crystal  case  functional  remark  isotropic ⁶⁹Ga hyperfine coupling [MHz]  principal ⁶⁹Ga hyperfine value (smallest in size) [MHz]  principal ⁶⁹Ga hyperfine value (middle in size) [MHz]  principal ⁶⁹Ga hyperfine value (largest in size) [MHz]
amorphous Ga2O3  Ga atom (neighbours O at 1.86, 1.88, 1.91, 2.02 and 2.06 Å; nearest metal Ga at 2.90 Å; 4.49 Å from the defect) at an O vacancy holding one H (charge 0; as H on metal; the missing O was bonded to 3 Ga; nearest metals Ga at 1.4 Å, Ga at 1.8 Å, Ga at 2.6 Å, Ga at 3.4 Å and Ga at 3.5 Å)  r²SCAN  not checked against measurements; a learned potential made the glass; this method's Ga and In couplings were 30 to 70% too small in two measured radicals; the isotropic part lacks core polarization; this form is never the stable one in HSE06  38.5  34.6  35.6  45.2
amorphous Ga-Zn oxide (Ga:Zn = 5:1)  Ga atom (neighbours O at 1.83, 1.86, 1.87, 1.94 and 2.13 Å; nearest metal Ga at 2.91 Å; 5.11 Å from the defect) at an O vacancy (charge +1; the missing O was bonded to 3 Ga; nearest metals Ga at 1.9 Å, Ga at 2.1 Å, Ga at 2.4 Å, Ga at 2.4 Å and Ga at 3.2 Å)  r²SCAN  not checked against measurements; a learned potential made the glass; this method's Ga and In couplings were 30 to 70% too small in two measured radicals; the isotropic part lacks core polarization; this form is never the stable one in HSE06  35.3  33.7  34.2  38.1